At the r²SCAN level, tetragonal Mg2ZnIn (space group No. 139) shows a Zn 3d PDOS at EF (states/eV/Zn atom) of 0.008, an In 5s PDOS at EF (states/eV/In atom) of 0.073 and an In 5p PDOS at EF (states/eV/In atom) of 0.48.
According to r²SCAN, monoclinic Sc4SnAsTe2 (space group No. 10) has a Te 5p PDOS at EF (states/eV/Te atom) of 0.058.
At the r²SCAN level, orthorhombic Mg3Pd (space group No. 59) shows a Pd 4d PDOS at EF (states/eV/Pd atom) of 0.15.
At the r²SCAN level, ScMg2Rh (space group Cmcm) shows a Sc 3d PDOS at EF (states/eV/Sc atom) of 0.89 and a Rh 4d PDOS at EF (states/eV/Rh atom) of 0.33.
According to r2SCAN+U+rVV10, orthorhombic NaW2O2Cl6 (space group No. 44) has a W 5d PDOS at EF (states/eV/W atom) of 0.26, an O 2p PDOS at EF (states/eV/O atom) of 0.067 and a Cl 3p PDOS at EF (states/eV/Cl atom) of 0.021.
At the r2SCAN+rVV10 level, monoclinic CrSnSe3 (space group No. 11) shows a Cr 3d PDOS at EF (states/eV/Cr atom) of 0.12, a Sn 5s PDOS at EF (states/eV/Sn atom) of 0.17, a Sn 5p PDOS at EF (states/eV/Sn atom) of 0.071 and a Se 4p PDOS at EF (states/eV/Se atom) of 0.15.
According to r²SCAN, orthorhombic La3PdAu3 (space group No. 44) has a La 5d PDOS at EF (states/eV/La atom) of 1.08, a La 4f PDOS at EF (states/eV/La atom) of 0.11, a Pd 4d PDOS at EF (states/eV/Pd atom) of 0.11 and an Au 5d PDOS at EF (states/eV/Au atom) of 0.048.
According to r²SCAN, monoclinic Zr5Ge2 (space group No. 15) has a Zr 4d PDOS at EF (states/eV/Zr atom) of 0.89, a Ge 4s PDOS at EF (states/eV/Ge atom) of 0.014 and a Ge 4p PDOS at EF (states/eV/Ge atom) of 0.13.
According to r²SCAN, tetragonal HfMn2Pt9 (space group No. 123) has a Hf 5d PDOS at EF (states/eV/Hf atom) of 0.30, a Mn 3d PDOS at EF (states/eV/Mn atom) of 0.23 and a Pt 5d PDOS at EF (states/eV/Pt atom) of 0.76.
At the r²SCAN level, Y3Mg2Pd2 (space group Cmmm) shows an Y 4d PDOS at EF (states/eV/Y atom) of 0.90 and a Pd 4d PDOS at EF (states/eV/Pd atom) of 0.10.
At the r²SCAN level, tetragonal TiNb2Ga2 (space group No. 127) shows a Ti 3d PDOS at EF (states/eV/Ti atom) of 1.14, a Nb 4d PDOS at EF (states/eV/Nb atom) of 1.01, a Ga 4s PDOS at EF (states/eV/Ga atom) of 0.006 and a Ga 4p PDOS at EF (states/eV/Ga atom) of 0.10.
According to r²SCAN, orthorhombic SrAgIn (space group No. 62) has a Sr 4d PDOS at EF (states/eV/Sr atom) of 0.36, an Ag 4d PDOS at EF (states/eV/Ag atom) of 0.038, an In 5s PDOS at EF (states/eV/In atom) of 0.040 and an In 5p PDOS at EF (states/eV/In atom) of 0.59.
At the r²SCAN level, Sc4C2AsS (space group P-6m2) shows a Sc 3d PDOS at EF (states/eV/Sc atom) of 0.091, a C 2p PDOS at EF (states/eV/C atom) of 0.024, an As 4s PDOS at EF (states/eV/As atom) of 0.007, an As 4p PDOS at EF (states/eV/As atom) of 0.49 and a S 3p PDOS at EF (states/eV/S atom) of 0.002.
According to r²SCAN, trigonal ordered Ba0.5Ca0.5MgSn (space group No. 164) has a Ba 5d PDOS at EF (states/eV/Ba atom) of 0.24, a Ca 3d PDOS at EF (states/eV/Ca atom) of 0.10, a Sn 5s PDOS at EF (states/eV/Sn atom) of 0.006 and a Sn 5p PDOS at EF (states/eV/Sn atom) of 0.13.
At the r²SCAN level, cubic Rh6Ga2B (space group No. 225) shows a Rh 4d PDOS at EF (states/eV/Rh atom) of 0.75, a Ga 4s PDOS at EF (states/eV/Ga atom) of 0.21, a Ga 4p PDOS at EF (states/eV/Ga atom) of 0.11 and a B 2p PDOS at EF (states/eV/B atom) of 0.16.
At the r²SCAN level, orthorhombic La2IrSi (space group No. 38) shows a La 5d PDOS at EF (states/eV/La atom) of 0.91, a La 4f PDOS at EF (states/eV/La atom) of 0.11, an Ir 5d PDOS at EF (states/eV/Ir atom) of 0.49 and a Si 3p PDOS at EF (states/eV/Si atom) of 0.49.
According to r2SCAN+rVV10, Sc4Bi2SbAs (space group P2/m) has a Sc 3d PDOS at EF (states/eV/Sc atom) of 0.22, a Bi 6s PDOS at EF (states/eV/Bi atom) of 0.001, a Bi 6p PDOS at EF (states/eV/Bi atom) of 0.11, a Sb 5s PDOS at EF (states/eV/Sb atom) of 0.001, a Sb 5p PDOS at EF (states/eV/Sb atom) of 0.074 and an As 4s PDOS at EF (states/eV/As atom) of 0.001.
According to r²SCAN, monoclinic Sc3SiSe (space group No. 11) has a Sc 3d PDOS at EF (states/eV/Sc atom) of 1.10, a Si 3p PDOS at EF (states/eV/Si atom) of 0.13 and a Se 4p PDOS at EF (states/eV/Se atom) of 0.053.
According to r²SCAN, Ag4InGa2 (space group Cmmm) has an Ag 4d PDOS at EF (states/eV/Ag atom) of 0.061, an In 5s PDOS at EF (states/eV/In atom) of 0.080, an In 5p PDOS at EF (states/eV/In atom) of 0.48, a Ga 4s PDOS at EF (states/eV/Ga atom) of 0.082 and a Ga 4p PDOS at EF (states/eV/Ga atom) of 0.44.
At the r²SCAN level, Sc2Zn3In3 (space group Pmmm) shows a Sc 3d PDOS at EF (states/eV/Sc atom) of 0.94, a Zn 3d PDOS at EF (states/eV/Zn atom) of 0.010, an In 5s PDOS at EF (states/eV/In atom) of 0.022 and an In 5p PDOS at EF (states/eV/In atom) of 0.27.
At the r²SCAN level, Sr3Ag2Au (space group Cmmm) shows a Sr 4d PDOS at EF (states/eV/Sr atom) of 1.00, an Ag 4d PDOS at EF (states/eV/Ag atom) of 0.034 and an Au 5d PDOS at EF (states/eV/Au atom) of 0.050.
According to r2SCAN+rVV10, orthorhombic ScSnSe3 (space group No. 36) has a Sc 3d PDOS at EF (states/eV/Sc atom) of 0.12, a Sn 5s PDOS at EF (states/eV/Sn atom) of 0.22, a Sn 5p PDOS at EF (states/eV/Sn atom) of 0.099 and a Se 4p PDOS at EF (states/eV/Se atom) of 0.15.
According to r²SCAN, NbRu (space group P4/mmm) has a Nb 4d PDOS at EF (states/eV/Nb atom) of 1.27 and a Ru 4d PDOS at EF (states/eV/Ru atom) of 0.87.
According to r²SCAN, orthorhombic Mg3Ir2Si3 (space group No. 62) has an Ir 5d PDOS at EF (states/eV/Ir atom) of 0.26 and a Si 3p PDOS at EF (states/eV/Si atom) of 0.30.
According to r²SCAN, Mg3In (space group I4/mmm) has an In 5s PDOS at EF (states/eV/In atom) of 0.062 and an In 5p PDOS at EF (states/eV/In atom) of 0.54.
According to r²SCAN, Ce2PuHf3N6 (space group C2/m) has a Ce 5d PDOS at EF (states/eV/Ce atom) of 0.54, a Ce 4f PDOS at EF (states/eV/Ce atom) of 1.43, a Pu 6d PDOS at EF (states/eV/Pu atom) of 0.49, a Pu 5f PDOS at EF (states/eV/Pu atom) of 1.37, a Hf 5d PDOS at EF (states/eV/Hf atom) of 0.22 and a N 2p PDOS at EF (states/eV/N atom) of 0.059.
According to r²SCAN, tetragonal Fe5Al4 (space group No. 139) has a Fe 3d PDOS at EF (states/eV/Fe atom) of 0.61 and an Al 3p PDOS at EF (states/eV/Al atom) of 0.21.
According to r²SCAN, tetragonal ScHf2Si2 (space group No. 127) has a Sc 3d PDOS at EF (states/eV/Sc atom) of 0.92, a Hf 5d PDOS at EF (states/eV/Hf atom) of 0.87 and a Si 3p PDOS at EF (states/eV/Si atom) of 0.13.
At the r2SCAN+rVV10 level, monoclinic InTe2 (space group No. 12) shows an In 5s PDOS at EF (states/eV/In atom) of 0.030, an In 5p PDOS at EF (states/eV/In atom) of 0.012, a Te 5s PDOS at EF (states/eV/Te atom) of 0.002 and a Te 5p PDOS at EF (states/eV/Te atom) of 0.068.
At the r²SCAN level, rhombohedral Sc3MgNi8 (space group No. 160) shows a Sc 3d PDOS at EF (states/eV/Sc atom) of 0.34 and a Ni 3d PDOS at EF (states/eV/Ni atom) of 0.59.
At the r²SCAN level, MgNi3Zn2 (space group P4/mmm) shows a Ni 3d PDOS at EF (states/eV/Ni atom) of 0.31 and a Zn 3d PDOS at EF (states/eV/Zn atom) of 0.010.
According to r²SCAN, hexagonal Ca2RhIn3 (space group No. 194) has a Ca 3d PDOS at EF (states/eV/Ca atom) of 0.33, a Rh 4d PDOS at EF (states/eV/Rh atom) of 0.50, an In 5s PDOS at EF (states/eV/In atom) of 0.036 and an In 5p PDOS at EF (states/eV/In atom) of 0.48.